DFT results

Formula & Space group & Theory & Calculated band gap [eV] \\
\hline
tetragonal LiCsBr$_2$ & P4/mmm & DFT (PBEsol) & 3.18 \\